Within r2SCAN, PdTi6S12 (C2/m) is found to have a 4d orbital population per Pd atom (occupied states) of 8.9, an occupied Pd 4d band centre relative to EF of -2.99 eV, a 3d orbital population per Ti atom (occupied states) of 2.7, an occupied Ti 3d band centre relative to EF of -3.50 eV, a 3p orbital population per S atom (occupied states) of 4.6 and an occupied S 3p band centre relative to EF of -3.53 eV. Within r2SCAN, Pt2AuAl4 (#12) is found to have a 5d orbital population per Pt atom (occupied states) of 9.1, an occupied Pt 5d band centre relative to EF of -4.27 eV, a 5d orbital population per Au atom (occupied states) of 9.6, an occupied Au 5d band centre relative to EF of -5.32 eV, a 3p orbital population per Al atom (occupied states) of 2.0 and an occupied Al 3p band centre relative to EF of -4.00 eV. NbCoCuAl (#216) was studied in r2SCAN, where its 4d orbital population per Nb atom (occupied states) equals 4.5, its occupied Nb 4d band centre relative to EF equals -2.96 eV, its 3d orbital population per Co atom (occupied states) equals 7.9, its occupied Co 3d band centre relative to EF equals -2.25 eV, its 3d orbital population per Cu atom (occupied states) equals 9.7 and its occupied Cu 3d band centre relative to EF equals -3.82 eV. Pd5Cu2Te (#139) was studied in r2SCAN, where its 5p orbital population per Te atom (occupied states) equals 3.9 and its occupied Te 5p band centre relative to EF equals -5.62 eV. Within r2SCAN, Rb6OsF12 (R-3) is found to have a 4p orbital population per Rb atom (occupied states) of 6.0, an occupied Rb 4p band center relative to the valence band maximum of -7.35 eV, a 5d orbital population per Os atom (occupied states) of 4.9, an occupied Os 5d band center relative to the valence band maximum of -4.46 eV, a 2p orbital population per F atom (occupied states) of 5.6 and an occupied F 2p band center relative to the valence band maximum of -2.10 eV. lanarkite (Pb2O(SO4)) was studied in r2SCAN, where its 2p orbital population per O atom (occupied states) equals 4.9 and its occupied O 2p band center relative to the valence band maximum equals -3.03 eV. Within r2SCAN, Sr2Ag5Al3 (#72) is found to have a 4d orbital population per Ag atom (occupied states) of 9.8, an occupied Ag 4d band centre relative to EF of -5.28 eV, a 3p orbital population per Al atom (occupied states) of 2.8 and an occupied Al 3p band centre relative to EF of -2.42 eV. Bi3Sb (#25) was studied in r²SCAN+rVV10, where its 6s orbital population per Bi atom (occupied states) equals 1.9, its occupied Bi 6s band centre relative to EF equals -10.94 eV, its 6p orbital population per Bi atom (occupied states) equals 3.1, its occupied Bi 6p band centre relative to EF equals -2.78 eV, its 5s orbital population per Sb atom (occupied states) equals 1.8 and its occupied Sb 5s band centre relative to EF equals -9.04 eV.